First-principles data

According to MACE-MPA-0 (machine-learned potential), monoclinic YSc₄In₃N₈ (space group Pm) (-2% biaxial strain in the (001) plane) has a strain energy per atom of 12.42 meV/atom and an average in-plane stress (tensile positive) of -8.265 GPa.

At the PBEsol level, cubic BaTiO₃ (space group Pm3̄m) (+1.5% biaxial strain in the (001) plane, other dimensions held) shows a strain energy per atom of 6.670 meV/atom and an average in-plane stress (tensile positive) of 5.876 GPa.

At the PBEsol level, OsAl2 (space group I4/mmm) (+1.6% biaxial strain in the (001) plane) shows a strain energy per atom of 8.418 meV/atom and an average in-plane stress (tensile positive) of 5.989 GPa.

According to r2SCAN, trigonal WMo₂ (space group P3̄m1) (+3% uniaxial strain along [0001]) (remark: doubtful) has a strain energy per atom of 11.98 meV/atom.

According to rev-vdW-DF2, rhombohedral PbSnCTe (space group R3m) (+3% uniaxial strain along [11-20], other dimensions held) (remark: doubtful) has a strain energy per atom of 6.937 meV/atom.

According to rSCAN, cubic KTaO₃ (-2% biaxial strain in the (001) plane) has a strain energy per atom of 18.24 meV/atom and an average in-plane stress (tensile positive) of -11.67 GPa.

According to rigid-ion Morse (force field), GeZrO4 (space group Cmmm) (+2% uniaxial strain along [010], other dimensions held) has a strain energy per atom of 7.658 meV/atom and an axial stress under uniaxial loading (tensile positive) of 10.76 GPa.

At the PBE level, orthorhombic Au₃PdCu₄Sn₄ (space group Amm2) (-0.75% uniaxial strain along [100]) (remark: doubtful) shows a strain energy per atom of 0.397 meV/atom.

At the PET-OMat-S (machine-learned potential) level, α-quartz SiO₂ (-0.75% biaxial strain in the (0001) plane) shows a strain energy per atom of 0.450 meV/atom and an average in-plane stress (tensile positive) of -0.735 GPa.

At the PET-OMat-S (machine-learned potential) level, a sheet of WSSe (+1% biaxial strain in its plane) shows a strain energy per atom of 2.858 meV/atom and a mean normal membrane stress (tension positive) of 1.470 N/m.

At the PBE level, orthorhombic Si₃Ge₂Sn (space group Imm2) (-1% biaxial strain in the (001) plane) shows a strain energy per atom of 1.971 meV/atom and an average in-plane stress (tensile positive) of -1.293 GPa.

According to rigid-ion Morse (force field), trigonal TiSi₃O₈ (space group P3m1) (+2.4% uniaxial strain along [1-100]) has a strain energy per atom of 3.910 meV/atom and an axial stress under uniaxial loading (tensile positive) of 2.872 GPa.

At the RPBE+D3 level, tetragonal ordered Sn₀.₅Ge₀.₅C₇ (space group P4̄m2) (+1% biaxial strain in the (001) plane) shows a strain energy per atom of 2.910 meV/atom and an average in-plane stress (tensile positive) of 6.277 GPa.

According to PBEsol, In2SbCl (space group Pmn21) (-2% uniaxial strain along [010]) has a strain energy per atom of 1.438 meV/atom and an axial stress under uniaxial loading (tensile positive) of -0.805 GPa.

According to GFN1-xTB (tight binding), h-BN (space group P6₃/mmc) (+3% uniaxial strain along [1-100]) has a strain energy per atom of 19.19 meV/atom and an axial stress under uniaxial loading (tensile positive) of 22.08 GPa.

At the rVV10 level, trigonal PtS₂ (space group P3̄m1) (+1% biaxial strain in the (0001) plane) shows a strain energy per atom of 2.363 meV/atom and an average in-plane stress (tensile positive) of 1.985 GPa.

At the PET-MAD-S 1.6 (machine-learned potential) level, monoclinic In₄AlGa₃N₇P (space group Pm) (+3% biaxial strain in the (001) plane) shows a strain energy per atom of 18.03 meV/atom and an average in-plane stress (tensile positive) of 6.615 GPa.

According to MEAM (force field), D022 VNi₃ (space group I4/mmm) (+0.5% uniaxial strain along [001]) has a strain energy per atom of 0.240 meV/atom and an axial stress under uniaxial loading (tensile positive) of 1.302 GPa.

According to MACE-MPA-0 (machine-learned potential), monoclinic PtNi₃Si₄ (space group Pm) (+0.5% biaxial strain in the (001) plane) has a strain energy per atom of 0.467 meV/atom and an average in-plane stress (tensile positive) of 1.147 GPa.

According to SevenNet-l3i5 (machine-learned potential), cubic Ba₂ZrMoO₆ (space group Fm3̄m) (-3.6% uniaxial strain along [111]) has a strain energy per atom of 9.731 meV/atom and an axial stress under uniaxial loading (tensile positive) of -5.837 GPa.

According to PBEsol, a 2D sheet of InS (+3% uniaxial strain along a shortest lattice vector) has a strain energy per atom of 4.745 meV/atom and a 2D uniaxial stress σ (positive in tension) of 1.575 N/m.

At the PBEsol level, CuPt-ordered In₀.₅Ga₀.₅Sb (-1% biaxial strain in the (0001) plane) shows a strain energy per atom of 2.017 meV/atom and an average in-plane stress (tensile positive) of -1.008 GPa.

According to SCAN, rhombohedral LiF₂H (space group R3̄m) (-1% biaxial strain in the (0001) plane) has a strain energy per atom of 0.929 meV/atom and an average in-plane stress (tensile positive) of -1.021 GPa.

At the LDA level, cubic ordered InP₀.₂₅As₀.₇₅ (space group P4̄3m) (+1.6% uniaxial strain along [111]) shows a strain energy per atom of 1.944 meV/atom and an axial stress under uniaxial loading (tensile positive) of 1.489 GPa.